Calculated properties

Crystal, Symmetry, System, Method, Remark, Result
parallel bilayer of GaSe-type AlTe midway between AbbA BccB and AbbA CaaC stacking, -, "atomic planes listed from the bottom, A/B/C for anions and a/b/c for cations", r2SCAN+rVV10, not checked against measurements, ΔE_stack w.r.t. AbbA BccB 15.94 meV per unit cell; interlayer distance between facing atomic planes 3.751 Å
polar orthorhombic (Pca21) HfO2 with Y on 6.25% of the cation sites and Nb on 6.25% of the cation sites, -, "clamped to the polar phase's (001) plane at -2% biaxial strain, in its own lowest orientation, one quasi-random Hf28Y2Nb2O64 cell", r2SCAN+rVV10, not checked against measurements, ΔE vs. polar Pca21 film -23.3 meV per formula unit
O vacancy near the interface of SiO₂ on strain-relaxed Si₀.₂₅Ge₀.₇₅(001), -, "interface 2, depth 2.9 Å into a-SiO₂, 2 silicon neighbors", hybrid DFT (HSE06), one site in one model; one charge is only metastable; this method missed its lab check, "thermodynamic charge-state transition energy (+2/0) measured from the valence band top of amorphous SiO₂ 2.71 eV; thermodynamic transition level (+2/0), energy below the conduction band minimum of amorphous SiO₂ 4.76 eV; Et − Ev (+1/0), Si₀.₂₅Ge₀.₇₅ -3.08 eV; CTL (+1/0) depth below the Si₀.₂₅Ge₀.₇₅ CBM 3.91 eV; thermodynamic charge-state transition energy (+1/0) measured from the valence band top of amorphous SiO₂ 1.30 eV; thermodynamic transition level (+1/0), energy below the conduction band minimum of amorphous SiO₂ 6.17 eV"
hexagonal GaN, "P6₃mc, #186", "Co replacing Ga at a mixed edge–screw threading dislocation with an a+c Burgers vector, 1/3⟨11-23⟩ dislocation on (1-100), line parallel to [0001], energetically preferred core among those found, defect–defect distance along the line 10.4 Å", DFT (r2SCAN), an electronic state is unsure, "dNN(Co) at the dislocation core, q = 0 1.78 Å; Löwdin atomic charge of Co at the dislocation core (defect charge state 0) 1.20 e; Hirshfeld moment on the Co atom at the dislocation core (q = 0) 1.73 μ_B; distance of the lowest-energy site from the dislocation core centre, charge state 0 4.6 Å; Voronoi excess volume, before segregation, of its most favourable core site at charge 0 8.5 %"
Pt on Mo's site in amorphous Mo2C, -, mean over sites, RPBE on r2SCAN geometries, not checked against measurements; a learned potential made the glass; sites were chosen for an easy hop of the host's atom, Em into a neighbouring V_Mo 0.69 eV
HfSiO4, I41/amd, "P on Si's site next to a vacancy of Hf, charge 0, spin 1/2, about C1 symmetry, nucleus: Si with 4 O at 1.61 to 1.70 Å, 1.7 Å from the atom with the most spin", r2SCAN on HSE06 geometries, this charge is never the stable one; the isotropic part lacks core polarization, ²⁹Si isotropic hyperfine coupling constant 33.8 MHz; anisotropic part b of the silicon-29 hyperfine interaction (where A∥ = a + 2b) -0.87 MHz
"W(110)-(2×1)-O (θ = 1/2, 3-fold hollow sites)", -, "surface O atom (bonded to 3 W, and to Hf of the adsorbate; 0.1 Å above the adsorbate-free surface's top heavy atom; one of 2 alike) beside reacted HfCl4 (split into Cl3Hf (on O and W) and Cl (on W)), θ = 0.88 nm⁻²", RPBE ΔSCF on r2SCAN+rVV10 geometries, "its lab check passed, but had no case like this; other products may be lower", "EB(O 1s) (EF = 0, calibrated to one experimental line) 531.18 eV"
HfZrO4, Pc, "F on O's site next to Ga on Hf's site, polar orthorhombic phase, Hf and Zr in alternate (001) planes, charge +1, spin 1/2, on the O site with 2 Hf and 1 Zr at a mean 2.11 Å, about C1 symmetry, nucleus: Zr with 7 O at 2.02 to 2.37 Å, 2.37 Å from the atom with the most spin", DD-PBE0 on HSE06 geometries, "a lower, rearranged state exists", ⁹¹Zr quadrupole coupling constant CQ -45.1 MHz; local spin population from Voronoi analysis -0.009 electrons